{"formula": "Bi2Sb2SeTe5", "sg": "Cm", "xc": "PET-MAD-S 1.6+D3(BJ) (machine-learned potential)", "VRH shear modulus G [GPa]": 15.93, "E_Hill [GPa]": 40.29}
{"formula": "Al₃PAsSb", "sg": "P3m1", "xc": "PET-OMat-S (machine-learned potential)", "VRH shear modulus G [GPa]": 34.66, "E_Hill [GPa]": 87.64, "elastic constant C11 [GPa]": 110.7, "elastic constant C12 [GPa]": 36.35, "elastic constant C13 [GPa]": 34.53, "elastic constant C33 [GPa]": 126.8}